formula  space group  functional  ionization energy [eV]
monoclinic Ca3Ga2P4(10-1) surface  C2/c  r2SCAN+rVV10  4.15